First-principles data

Ag₂AuSbS₄ in Pmn2₁, #31 by r2SCAN shifted to the HSE06 gap → RI at 589 nm (along a) 2.56, refractive index n along [010] at λ = 589 nm 3.36, refractive index at 589 nm for light polarized along c 3.50